Computed values

## In-Ga-Zn oxide (amorphous, 1:3:2 metal atomic ratio), O atom (bonded to 1 In and 2 Ga at 1.79 to 2.22 Å), defect-free, quenched sample 8
LAK on r2SCAN geometries results
remark: such values missed their lab check; a learned potential made the glass
quadrupole coupling C_Q of ¹⁷O: 5.01 MHz

## amorphous indium zinc oxide with an atomic In:Zn ratio of 5:1, O atom (bonded to 2 In and 1 Zn at 1.94 to 2.08 Å), defect-free, quenched sample 3
r2SCAN with semicore states results
remark: such values missed their lab check; a learned potential made the glass
quadrupole coupling C_Q of ¹⁷O: 3.97 MHz

## In-Ga-Zn oxide (amorphous, 5:1:6 metal atomic ratio), O atom (bonded to 3 In and 1 Ga; 2.86 Å from the defect) at an O vacancy holding two H (charge 0; as one H on metal and a hydroxyl; the missing O was bonded to 2 In and 1 Ga; nearest metals Ga at 1.9 Å, In at 2.3 Å, In at 2.5 Å, Zn at 3.2 Å and Zn at 3.8 Å)
DFT (r2SCAN) results
remark: such values missed their lab check; a learned potential made the glass; it may ionize in a larger cell
quadrupole coupling C_Q of ¹⁷O: -3.60 MHz
field-gradient asymmetry η: 0.70

## amorphous In-Zn oxide (In:Zn = 1:3), O atom (bonded to 2 In and 2 Zn; 3.09 Å from the defect) at interstitial H (charge +1; as a hydroxyl; nearest metals Zn at 2.4 Å, In at 2.5 Å, Zn at 2.5 Å, In at 2.6 Å and Zn at 3.0 Å)
LAK on r2SCAN geometries results
remark: such values missed their lab check; a learned potential made the glass
quadrupole coupling C_Q of ¹⁷O: 2.48 MHz

## glassy In2O3, O atom (bonded to 4 In; 3.93 Å from the defect) at interstitial H (charge -1; as a hydroxyl; nearest metals In at 2.6 Å, In at 2.7 Å, In at 2.7 Å, In at 2.7 Å and In at 2.9 Å)
LAK on r2SCAN geometries results
remark: such values missed their lab check; a learned potential made the glass; it may ionize in a larger cell; metals trap two of the electrons, and in HSE06 such forms are almost never as stable as charge +1
quadrupole coupling C_Q of ¹⁷O: 2.29 MHz

## amorphous gallium zinc oxide with an atomic Ga:Zn ratio of 2:1, O atom (bonded to 2 Ga and 1 Zn; to 3 Ga without the defect; 2.54 Å from the defect) at interstitial H (charge +1; as a hydroxyl; nearest metals Ga at 2.4 Å, Zn at 2.5 Å, Zn at 2.6 Å, Ga at 2.7 Å and Ga at 3.0 Å)
DFT (r2SCAN) results
remark: such values missed their lab check; a learned potential made the glass; includes a lasting rearrangement of the glass
quadrupole coupling C_Q of ¹⁷O: 5.20 MHz
field-gradient asymmetry η: 0.87

## amorphous indium gallium oxide with an atomic In:Ga ratio of 1:5, O atom (bonded to 3 Ga; 2.43 Å from the defect) at interstitial H (charge -1; as H on metal; nearest metals Ga at 1.6 Å, Ga at 1.7 Å, Ga at 2.7 Å, Ga at 3.1 Å and Ga at 3.1 Å)
DFT (r2SCAN) results
remark: such values missed their lab check; a learned potential made the glass; usually not the lowest form at this charge
quadrupole coupling C_Q of ¹⁷O: 6.60 MHz
field-gradient asymmetry η: 0.64

## amorphous In-Ga oxide (In:Ga = 2:1), O atom (bonded to 2 In and 2 Ga; 3.79 Å from the defect) at an O vacancy (charge +2; the missing O was bonded to 1 In and 2 Ga; nearest metals Ga at 2.1 Å, In at 2.2 Å, Ga at 2.6 Å, Ga at 2.8 Å and In at 3.6 Å)
DFT (r2SCAN) results
remark: such values missed their lab check; a learned potential made the glass; includes a lasting rearrangement of the glass
quadrupole coupling C_Q of ¹⁷O: 1.78 MHz
field-gradient asymmetry η: 0.59

## amorphous In-Zn oxide (In:Zn = 2:1), O atom (bonded to 3 In at 2.08 to 2.18 Å), defect-free, quenched sample 4
r2SCAN with semicore states results
remark: such values missed their lab check; a learned potential made the glass
quadrupole coupling C_Q of ¹⁷O: 4.48 MHz

## amorphous In-Ga oxide (In:Ga = 1:2), O atom (bonded to 2 In and 2 Ga at 1.94 to 2.23 Å), defect-free, quenched sample 4
LAK on r2SCAN geometries results
remark: such values missed their lab check; a learned potential made the glass
quadrupole coupling C_Q of ¹⁷O: -2.71 MHz

## In-Ga-Zn oxide (amorphous, 2:3:1 metal atomic ratio), O atom (bonded to 2 In and 1 Ga; 2.62 Å from the defect) at interstitial H (charge -1; as H on metal; nearest metals In at 1.9 Å, In at 2.0 Å, Ga at 2.7 Å, In at 3.1 Å and Zn at 3.2 Å)
LAK on r2SCAN geometries results
remark: such values missed their lab check; a learned potential made the glass; usually not the lowest form at this charge; includes a lasting rearrangement of the glass
quadrupole coupling C_Q of ¹⁷O: 4.48 MHz

## In-Ga-Zn oxide (amorphous, 1:2:1 metal atomic ratio), O atom (bonded to 2 In and 2 Ga at 1.94 to 2.11 Å), defect-free, quenched sample 8
r2SCAN with semicore states results
remark: such values missed their lab check; a learned potential made the glass
quadrupole coupling C_Q of ¹⁷O: -1.31 MHz

## amorphous indium gallium oxide with an atomic In:Ga ratio of 1:1, O atom (bonded to 3 In and 1 Ga; 2.89 Å from the defect) at interstitial H (charge -1; as a hydroxyl; nearest metals In at 2.4 Å, Ga at 2.4 Å, Ga at 2.5 Å, Ga at 2.8 Å and Ga at 3.1 Å)
DFT (r2SCAN) results
remark: such values missed their lab check; a learned potential made the glass; it may ionize in a larger cell; metals trap two of the electrons, and in HSE06 such forms are almost never as stable as charge +1
quadrupole coupling C_Q of ¹⁷O: 4.16 MHz
field-gradient asymmetry η: 0.59

## glassy Ga2O3, O atom (neighbours Ga at 1.87 Å (which has 4 O), Ga at 1.91 Å (4 O), Ga at 1.92 Å (3 O); 3.22 Å from the defect) at an O vacancy (charge 0; the missing O was bonded to 3 Ga; nearest metals Ga at 1.4 Å, Ga at 1.7 Å, Ga at 2.5 Å, Ga at 3.3 Å and Ga at 3.4 Å)
LAK on r2SCAN geometries results
remark: such values missed their lab check; a learned potential made the glass
quadrupole coupling C_Q of ¹⁷O: 4.38 MHz
field-gradient asymmetry η: 0.79

## amorphous In-Ga-Zn oxide (In:Ga:Zn = 3:1:1), O atom (bonded to 1 In and 2 Ga; 3.37 Å from the defect) at an O vacancy holding two H (charge 0; as two H on metals; the missing O was bonded to 1 In and 2 Ga; nearest metals Ga at 2.0 Å, Ga at 2.2 Å, In at 2.7 Å, In at 3.4 Å and In at 3.6 Å)
DFT (r2SCAN) results
remark: such values missed their lab check; a learned potential made the glass
quadrupole coupling C_Q of ¹⁷O: 4.68 MHz
field-gradient asymmetry η: 0.66

## In-Ga-Zn oxide (amorphous, 1:3:6 metal atomic ratio), O atom (bonded to 2 In and 2 Zn; 2.54 Å from the defect) at an O vacancy holding two H (charge +2; as one H on metal and a hydroxyl; the missing O was bonded to 3 In and 1 Zn; nearest metals In at 2.2 Å, In at 2.4 Å, Zn at 2.5 Å, In at 3.1 Å and In at 3.2 Å)
DFT (r2SCAN) results
remark: such values missed their lab check; a learned potential made the glass
quadrupole coupling C_Q of ¹⁷O: -2.51 MHz
field-gradient asymmetry η: 0.85